DFT results

Formula  Space group  Method  Remark  B_0 [GPa]
VNbCSn  P6̄m2  PBEsol  -  172
HfRhZn₂  Cmm2  PBEsol  -  133
La₄Hf₃O₁₂  R3̄  MACE-MPA-0 (machine-learned potential)  -  146
Pt₂AuZn₃  P4/mmm  PET-OMat-S (machine-learned potential)  -  144
Pd₈Al  I4/mmm  MEAM (force field)  -  191
ZnCd₅S₂SeTe₃  Cm  Stillinger-Weber (force field)  -  52
V2CuGa  P21/m  r2SCAN  -  160
Ta4Rh5  I4/mmm  PET-OMat-S (machine-learned potential)  doubtful: the cell is unstable against strain in DFT  230
RbKSb₂S₄  C2  PBEsol  -  16
RaCd2P2  I4/mmm  PET-MAD-S 1.6 (machine-learned potential)  -  46
HfNb₂Pd₁₅Si₃  Cmmm  PET-OMAD-S (machine-learned potential)  -  189
Ru₃Ir₂NiAl₂  P4/mmm  PBEsol  -  264
Nb₄VIr₅  P4/mmm  PET-MAD-S 1.6 (machine-learned potential)  -  239
Ti3TaIn2  P-3m1  MACE-MPA-0 (machine-learned potential)  -  128
Hf4Ti2Si3Ge  Amm2  PET-OMat-S (machine-learned potential)  -  143
Nb₂NiGe₂  C2/m  PBEsol  -  196